Calculated properties

Crystal, Symmetry, System, Functional, Result, experimental value
As2O5, No. 19, -, r2SCAN, energy of formation -1.21 eV per atom, formation enthalpy = -924.9 kJ/mol
F6Rb2Re, No. 164, -, r2SCAN, net moment 0.00 μB per atom, -
Rb2PaF7, C2/c, -, r2SCAN+rVV10, net moment 0.00 μB per atom, -
BaK2O8W2, No. 166, -, r2SCAN, energy of formation -2.60 eV per atom, -
B2MnS4, No. 82, -, r2SCAN, energy of formation -0.63 eV per atom, -
rhombohedral KIO3, R3m, -, r2SCAN with spin-orbit coupling, spin splitting at the valence edge in r2SCAN 73 meV; Rashba coefficient of the valence edge in r2SCAN 0.60 eV Å; share of the valence edge's spins on one axis in r2SCAN 50 %; overall share of the valence edge's spins on one axis in r2SCAN 50 %; spin splitting at the conduction edge in r2SCAN 97 meV, -
GdMn2, No. 63, -, r2SCAN, bulk modulus 50 GPa, -
CrMoP2, No. 194, -, r2SCAN, largest atomic moment 2.51 μB; magnetisation 0.00 T; size of the spin polarisation at Fermi level 0.0 %; lead of parallel spins over the best other order -178 meV per magnetic atom, -
LiNi2Al, Fm-3m, -, r2SCAN, volume 11.1 Å³ per atom, -
CrFO, No. 87, -, r2SCAN+rVV10, net moment 1.00 μB per atom, -
IIrSe, No. 216, -, optB86b-vdW, net moment 0.00 μB per atom, -
Nb5O12, No. 82, -, r2SCAN, energy of formation -2.86 eV per atom, -
ZrCoB4, Cmmm, no spin, r2SCAN, energy of formation -0.64 eV per atom, -
FeIn4LiO8, No. 216, -, r2SCAN+U, largest atomic moment 3.91 μB; magnetisation 0.00 T; lead of parallel spins over the best other order -16.8 meV per magnetic atom, -
Na2O12P4Sr, No. 125, -, DD-r2SCANH with spin-orbit coupling, computed band gap 10.06 eV, -
AsRb2Te3, No. 12, -, r2SCAN+rVV10, volume 44.9 Å³ per atom, -